Crystal  Symmetry  Theory  Mean Bader basin volume V_Bader of Y [Å^3]  Mean Bader basin volume V_Bader of H [Å^3]  Mean Bader basin volume V_Bader of C [Å^3]  Mean Bader basin volume V_Bader of O [Å^3]
yttrium triformate (Y(HCO₂)₃)  R3m  DFT (r2SCAN)  12.5  4.2  5.7  13.5